Simulation summary

Compound; Case; Theory; Remark; Lasting energy change (of the relaxed slab and whatever left it, at rest, over the untouched slab and the free projectile) [eV]
adsorbate-free buckled-dimer Si(100)-p(2×2) surface; one impact of a neutral 25 eV Ne atom, normal incidence, impact parameter 1.79 Å to a topmost Si and 0.84 Å to a second Si 1.4 Å below the top, T = 0 K; RPBE on r2SCAN geometries; "not checked against measurements; one trajectory, not a mean; too near zero to tell its sign"; 0.35